First-principles data

Sc3Mn (Cmcm) | r²SCAN | volume: 22 Å3/atom
PaFeAsN (P4/nmm) | r²SCAN | σ_abs/V for a small spherical nanoparticle in water at λ = 400–700 nm: 14 μm²/μm³ | σ_abs/V for a small spherical nanoparticle in water at λ = 700–1350 nm: 4.0 μm²/μm³
ZrSi2-type HfSi2 | r²SCAN | Hf 5d electron count per atom (filled states): 3.5 | normalized first moment of the occupied Hf 5d projected density of states about EF: -3.51 eV | Si 3p electron count per atom (filled states): 2.8 | normalized first moment of the occupied Si 3p projected density of states about EF: -4.45 eV
TlCoCl3 (Pbca) | r²SCAN+U | stiffness matrix element C44: 10.3 GPa | stiffness matrix element C55: 3.4 GPa | stiffness matrix element C66: 4.0 GPa